{"compound": "half-Heusler SnPdZr", "system": "+1.5% equibiaxial strain in (111)", "method": "MACE-MPA-0 (machine-learned potential)", "lowest optical phonon at the zone centre (negative if imaginary) [cm⁻¹]": 158.7}
{"compound": "Sb2SeTe2", "system": "sheet, +1.5% biaxial strain in its plane", "method": "DFT (PBE)", "hole mass (harmonic mean over directions) [m_e]": 0.522}
{"compound": "ordered CdS0.25Se0.75", "space_group": "Cm", "method": "DFT (LDA)", "volume [Å³/atom]": 26.7}
{"compound": "Sc2SSe2", "space_group": "P-6m2", "method": "MACE-MPA-0 (machine-learned potential)", "volume [Å³/atom]": 25.5}
{"compound": "AlSc2N3", "space_group": "Immm", "system": "+0.5% equibiaxial strain in (001)", "method": "DFT (r2SCAN)", "longest distance from Sc to its first shell of neighbours [Å]": 2.249, "strain normal to the (001) plane [%]": -0.206}
{"compound": "NiCu7", "space_group": "Fm-3m", "method": "EAM (force field)", "bulk modulus [GPa]": 143}
{"compound": "PtIrMn3Mo3", "space_group": "Pm", "system": "+1.5% equibiaxial strain in (001)", "method": "vdW-DF-C09", "density of states within about 0.2 eV of the Fermi level [states/eV per atom]": 1.153}
{"compound": "ordered Sc0.75In0.25N", "space_group": "P4/mmm", "method": "DFT (PBE)", "remark": "without LO-TO splitting", "highest zone-center phonon [cm-1]": 599}
{"compound": "CsBiF4", "space_group": "R-3m", "method": "DFT (PBEsol)", "hole mass (harmonic mean over directions) [m_e]": 1.841}
{"compound": "Y6InGaC2", "space_group": "Fm-3m", "method": "DFT (PBEsol)", "longitudinal speed of sound in a polycrystal [km/s]": 5.638, "transverse speed of sound in a polycrystal [km/s]": 3.512, "elastic Debye temperature [K]": 407.4}
{"compound": "IrHfSi", "space_group": "P-62m", "method": "DFT (PBEsol)", "formation energy [eV/atom]": -1.10}
{"compound": "TaHfPb2O6", "space_group": "P4/mmm", "system": "+1% equibiaxial strain in (001)", "method": "DFT (PBEsol)", "volume [Å³/atom]": 13.7}